Computed values

We ran HSE on Cu substituting for Nb (site 2 of 2) in NbSe2 [P63/mmc] (1 in 12) and found that its density of states within about 0.4 eV of the Fermi level is 0.503 states/eV per atom. We ran optB86b-vdW on Te substituting for P (Te_P) in YNiP₂ [I4̄m2] (1 in 18) and found that its density of states within about 0.4 eV of the Fermi level is 0.318 states/eV per atom. We ran r²SCAN on Ti6IrNi [Pm-3] and found that its density of states within about 0.4 eV of the Fermi level is 1.218 states/eV per atom. When Zn substituting for Pd (Zn_Pd) in Y₂PdGa [P2₁/m] (1 in 8) is calculated with r2SCAN+SOC, the density of states within about 0.4 eV of the Fermi level is 0.674 states/eV per atom. When Ba₃Hf₃As₂P₄ [P1̄] is calculated with HISS, the density of states within about 0.4 eV of the Fermi level is 0.073 states/eV per atom and the energy of mixing from BaHfAs2 and BaHfP2 in the R-3m structure is 2.735 meV/atom. We ran AM05 on a neutral Sn monovacancy (V_Sn) in Zr₄NiSn [P4/mcc] (24-atom cell) and found that its density of states within about 0.4 eV of the Fermi level is 1.303 states/eV per atom. When a neutral Ta monovacancy (V_Ta) (next to 3 S and 3 Se) in TaMoSSe₃ [P3m1] (48-atom cell) is calculated with r2SCAN+D3(BJ), the density of states within about 0.4 eV of the Fermi level is 0.274 states/eV per atom. We ran DFT-LDA on Ag substituting for Mg in MgCu3Ga2 [P63/mmc] (1 in 6) and found that its density of states within about 0.4 eV of the Fermi level is 0.265 states/eV per atom. We ran r2SCAN+SOC on Be substituting for In in Pd3In [Pm-3m] (1 in 8) and found that its density of states within about 0.4 eV of the Fermi level is 0.728 states/eV per atom. We ran HSE on HfGaAl2 [I4/mmm] and found that its density of states within about 0.4 eV of the Fermi level is 0.243 states/eV per atom. We ran HSE on B substituting for N (B_N) (site 1 of 2) in Y₅ZrN₆ [C2/m] (1 in 18) and found that its density of states within about 0.4 eV of the Fermi level is 0.087 states/eV per atom. When a neutral Se monovacancy (V_Se) (next to 3 In and 1 Sn) in SnGeIn₄Se₈ [R3m] (28-atom cell) is calculated with r2SCAN+D3(BJ), the density of states within about 0.4 eV of the Fermi level is 0.071 states/eV per atom. When a neutral La monovacancy (V_La) (site 3 of 3) in La₅Ir₂O₁₂ [C2/m] (38-atom cell) is calculated with BLYP, the density of states within about 0.4 eV of the Fermi level is 0.467 states/eV per atom. We ran optPBE-vdW on Li substituting for Mo (Li_Mo) in A15 Mo₃Pt [Pm3̄n] (1 in 24) and found that its density of states within about 0.4 eV of the Fermi level is 1.028 states/eV per atom. When Mo substituting for Zr (3-fold site) in Zr3GeN2 [P63/mmc] (1 in 18) is calculated with r²SCAN, the density of states within about 0.4 eV of the Fermi level is 0.344 states/eV per atom. When Cd₆NiPtAu₄ [I4/mmm] is calculated with r²SCAN, the density of states within about 0.4 eV of the Fermi level is 0.337 states/eV per atom and the energy of mixing from Cd3PtAu2 and Cd3NiAu2 in the P4/mmm structure is -0.706 meV/atom. When Nb substituting for Mo (Nb_Mo) (6-fold site) in WMo₉Ge₆ [C2] (1 in 18) is calculated with HSEsol, the density of states within about 0.4 eV of the Fermi level is 0.450 states/eV per atom. When Ru substituting for Al (Ru_Al) (site 1 of 3) in TiAl₂ [Cmmm] (12.5% Ru) is calculated with r²SCAN, the density of states within about 0.4 eV of the Fermi level is 0.662 states/eV per atom. We ran rVV10 on Bi substituting for Te (Bi_Te) (site 1 of 5) in Hf₃ZrSe₃Te₅ [P3m1] (1 in 20) and found that its density of states within about 0.4 eV of the Fermi level is 0.270 states/eV per atom. We ran HSE on Ru3Rh2CoAl6 [C2/m] and found that its density of states within about 0.4 eV of the Fermi level is 0.218 states/eV per atom. When TaNbAsP [Cm] is calculated with GGA-PBEsol, the density of states within about 0.4 eV of the Fermi level is 0.220 states/eV per atom and the energy of mixing from Nb2AsP and Ta2AsP in the Cm structure is -0.553 meV/atom. We ran GAM on Ta2Nb5 [I4/mmm] and found that its density of states within about 0.4 eV of the Fermi level is 1.401 states/eV per atom. When Nb substituting for Ta (Nb_Ta) in TaPtS₂Se₂ [P3m1] (1 in 4) is calculated with r²SCAN, the density of states within about 0.4 eV of the Fermi level is 0.300 states/eV per atom. When a neutral Ni-on-Pd antisite (next to 4 Au, 4 In and 3 Pd) in PdNiAuIn2 [P3m1] (30-atom cell) is calculated with BEEF-vdW, the density of states within about 0.4 eV of the Fermi level is 0.474 states/eV per atom. When S substituting for Te (S_Te) (site 1 of 2) in Ta₂WSe₄Te₂ [P3m1] (1 in 8) is calculated with DFT-LDA (remark: doubtful: the cells may differ in a second way, such as a distortion that only some of them made, so their differences needn't come from the stated change), the density of states within about 0.4 eV of the Fermi level is 0.543 states/eV per atom. When a neutral H interstitial in Y3GeTe2 [P-3m1] (24-atom cell) is calculated with WC, the density of states within about 0.4 eV of the Fermi level is 0.317 states/eV per atom. We ran r²SCAN on a neutral Ti monovacancy (V_Ti) (site 3 of 3) in Ti₅Co₄Pd [P4/mmm] (40-atom cell) and found that its density of states within about 0.4 eV of the Fermi level is 0.730 states/eV per atom, its spin polarisation near the Fermi level is 38.25 % and its largest spin moment on one atom is 1.274 μB. We ran r²SCAN on Al substituting for Sn (Al_Sn) in NbMoSn₄ [I4/mcm] (12.5% Al) and found that its density of states within about 0.4 eV of the Fermi level is 0.572 states/eV per atom. When Fe6Pt3PdNi2 [P4/mmm] is calculated with DFT-LDA, the density of states within about 0.4 eV of the Fermi level is 0.985 states/eV per atom, the spin polarisation near the Fermi level is -24.13 % and the largest spin moment on one atom is 2.639 μB. We ran BEEF-vdW on Ga substituting for In (Ga_In) in Ca₂Zn₃In [Cm] (1 in 4) and found that its density of states within about 0.4 eV of the Fermi level is 0.490 states/eV per atom. We ran DFT-LDA on CsTi₅Se₈ [C2/m] and found that its density of states within about 0.4 eV of the Fermi level is 0.719 states/eV per atom. We ran vdW-DF2 on Zr₆C₂NSe₃ [C2/m] and found that its density of states within about 0.4 eV of the Fermi level is 0.399 states/eV per atom.